* CuMnV2Se7 (C2): PET-OMat-S (machine-learned potential) VRH shear modulus G 9.54 GPa, VRH Young's modulus 26.31 GPa
* InGa3Se3S (P3m1), +1.5% uniaxial strain along [0001]: PBE+D3(BJ) (remark: without LO-TO splitting) highest optical phonon frequency at Γ 300 cm^-1
* Si3GeO8 (R-3), (0001) biaxial strain, ε = +3%: GGA-PBEsol lattice parameter along the a axis 6.661 Å, unit-cell edge length c 7.450 Å, density 4.958 g/cm³, average distance from each atom to its closest neighbor 1.822 Å, minimum distance from Si to its nearest neighbors 1.779 Å, d_max from Si to its first coordination shell 1.923 Å
* Ir2GeSi (Pmn21): GGA-PBEsol average volume per atom 14.7 Å³/atom
* boron monophosphide (Fmm2): AM05 (remark: doubtful: it includes the strain energy of another functional's geometry) formation enthalpy 0.04 eV/atom [experiment: BP (phase not stated): formation enthalpy = -27.6 kcal/mol (298 K, crystalline, fluorine bomb calorimetry)]
* Si2GeSn (P-4m2), -2% uniaxial strain along [001]: GFN1-xTB (tight binding) lowest optical phonon frequency at Γ (imaginary shown as negative) 37.08 cm^-1
* B3P2N (Cmc21): LDA calculated Eg (direct) 0.880 eV
* WSSe (R3m), at the lattice parameters of ReSSe: r2SCAN+D3(BJ) average distance from each atom to its closest neighbor 2.443 Å, mean distance d_avg of the 6 nearest atoms from the W site 2.462 Å